gas-phase reaction [Sb(OMe)3]2 → 2 Sb(OMe)3 by ωB97M-V//PBE0-D3(BJ) (remark: not checked against measurements) → ΔH_298K of dissociation 64.4 kJ mol⁻¹, Gibbs free energy of reaction at 298 K and 1 bar 1 kJ mol⁻¹, Gibbs free energy of reaction at 500 K and 1 bar -44 kJ mol⁻¹, Gibbs free energy of reaction at 700 K and 1 bar -87 kJ mol⁻¹
gaseous SeI2⁺, doublet, cation of: selenium diiodide by ωB97X-D3(BJ) → r(Se-I) (center to ligand) 2.412 Å, I–Se–I angle 105 deg
gaseous CuCl(vtms), name: chloro(vinyltrimethylsilane)copper by ωB97X-D3(BJ) → zero-point energy correction 4.281 eV
β-Si3N4(0001) with 6.0 OH and 6.0 NH per nm², reaction O-H* + HfI4 → O-HfI3* + HI, 1.50 nm² cell, gas at 10 Pa by transition-state theory on optB88-vdW//r²SCAN+rVV10 (remark: r2SCAN+rVV10 missed its lab check on sticking probabilities; a lower path may exist; includes a surface proton's move; the slab has a lower form) → Arrhenius E_a of the reaction from the adsorbed state at 250 °C 1.40 eV, log10 k_fwd (k_fwd in s⁻¹, adsorbed reactant) at 250 °C -0.1
HfO2 on In-terminated InAs(001), mean line of the regular O atoms inside the amorphous HfO2 in a stack by HSE06 ΔSCF (remark: one small model of the interface) → O 1s BE referenced to the InAs VBM (calibrated to a single experimental peak) 529.81 eV
dissociative electron attachment to gas-phase TiCl(NH2)2 yielding Cl⁻ and Ti(NH2)2 by r²SCAN-D4//ωB97X-D3(BJ) (remark: not checked against measurements) → thermodynamic threshold energy at 0 K 1.55 eV
MgF2(110), ligand transfer F* + Hacac → acac* + HF, which hands acac to a top Mg atom (originally bonded to 5 F), 1.58 nm² cell by r²SCAN+rVV10 (remark: not checked against measurements) → ΔE_ads before reaction (negative if bound) -1.92 eV, ΔE_rxn (separated reactants → adsorbed products, before desorption) 0.20 eV, reaction energy from the separated reactants to the separated products, in the surface's lowest form found -0.35 eV
gas-phase reaction Ge(OH)3 → Ge(OH)2 + OH by r²SCAN-D4//PBE0-D3(BJ) (remark: not checked against measurements) → reaction enthalpy for bond cleavage at 298 K 212.5 kJ mol⁻¹